Simulation summary

Formula & Space group & Theory & Density of electronic states g(E) within roughly 0.4 eV on either side of the Fermi level [states/eV per atom] \\
\hline
AsAuSn & No. 156 & HSEsol & 0.410 \\
AlC$_2$InV$_4$ & No. 187 & HSEsol & 0.414 \\